DFT results

MgRuO₄(0 0 1) surface in P2₁/c, 10.0 Å film by WC → N(E) within ~0.2 eV of EF 0.810 states/eV per atom
CaPtZnAl2 in I4mm by DFT (LDA) → N(E) within ~0.2 eV of EF 0.489 states/eV per atom
Pt2Sn in I4/mmm, (100) surface, 5.9 Å film by DFT-PBEsol → N(E) within ~0.2 eV of EF 0.587 states/eV per atom
CrPd₄Au₄(1 0 0) surface in I4/mmm, 8.4 Å film by DFT-HSE06 (remark: not the ground state) → N(E) within ~0.2 eV of EF 0.304 states/eV per atom, spin polarisation near the Fermi level 0.84 %, largest local spin magnetic moment μ_spin 3.649 Bohr magnetons
RhSn₄(0 0 1) surface in I4₁/acd, 17.4 Å film by DFT-PBEsol (remark: doubtful) → N(E) within ~0.2 eV of EF 0.337 states/eV per atom
MgHfZn(1 0 0) surface in P4/nmm, 6.4 Å film by BEEF-vdW → N(E) within ~0.2 eV of EF 0.786 states/eV per atom
Ag₃SF₂ in Immm by optB88-vdW → N(E) within ~0.2 eV of EF 0.308 states/eV per atom
LaYPt₂(0 1 0) surface in Amm2, 3.8 Å film by DFT-HSE06 → N(E) within ~0.2 eV of EF 0.527 states/eV per atom
V2PdAgS4 in P-3m1, (11-20) surface, 6.2 Å film by DFT-HSE06 → N(E) within ~0.2 eV of EF 0.228 states/eV per atom
CaHf₂Ir₂ in I4/mmm by optB86b-vdW → N(E) within ~0.2 eV of EF 0.663 states/eV per atom
NdRu₂P₂(1 0 0) surface in I4/mmm, 4.0 Å film by DFT-PBEsol (remark: not the ground state; doubtful: the run may have ended in a false, metastable or unconverged electronic or spin state) → N(E) within ~0.2 eV of EF 2.361 states/eV per atom, spin polarisation near the Fermi level 7.36 %, largest local spin magnetic moment μ_spin 0.019 Bohr magnetons
TiAl in Pmma, (010) surface, 13.5 Å film by mBEEF → N(E) within ~0.2 eV of EF 0.973 states/eV per atom